## Mg2BrCl3, freestanding sheet
WC results
remark: doubtful: it includes the strain energy of another functional's geometry
E_mix (reference: MgCl2 and MgBr2 sheets of the same type): 9.766 meV/atom

## Mg3BrCl5, freestanding sheet
DFT-PBEsol results
remark: doubtful: the cell and its end members may not have kept one structure
E_mix (reference: MgCl2 and MgBr2 sheets of the same type): 2.236 meV/atom

## Mg2Br3Cl, freestanding sheet
WC results
remark: doubtful: it includes the strain energy of another functional's geometry
E_mix (reference: MgCl2 and MgBr2 sheets of the same type): 11.88 meV/atom